Simulation summary

Within binary-encounter-Bethe (BEB) theory on G0W0 levels//ωB97X-D3(BJ), gaseous (SiMe2O)3 (name: hexamethylcyclotrisiloxane) (remark: not checked against measurements) is found to have a Maxwellian electron-impact ionization rate coefficient at Te = 2 eV of 4.8e-16 m³/s, a Maxwellian electron-impact ionization rate coefficient at Te = 3 eV of 4.8e-15 m³/s, a Maxwellian electron-impact ionization rate coefficient at Te = 5 eV of 3.7e-14 m³/s and a Maxwellian electron-impact ionization rate coefficient at Te = 10 eV of 2.1e-13 m³/s.
Within DFT-HSE06, the complex formed by a vacant oxygen site and magnesium substituting for hafnium in orthorhombic Hf1 O2 in Pca2₁, #29 (charge +1, spin 1/2, on the O site with 3 Hf at a mean 2.10 Å, about C1 symmetry, nucleus: O with 3 Hf at 2.04 to 2.23 Å, 2.56 Å from the atom with the most spin) (remark: this charge is never the stable one; the electron may be partly the host's own) is found to have an a_iso(¹⁷O) of -15.3 MHz, a ¹⁷O anisotropic HFCC A_aniso (A∥ = A_iso + 2A_aniso) of -14.5 MHz, a ¹⁷O NQCC of 2.09 MHz, a quadrupole asymmetry parameter of 0.74, a Voronoi spin population of the atom of 0.082 electrons and a local s-channel spin population (PAW-sphere projection) of 0.003 electrons.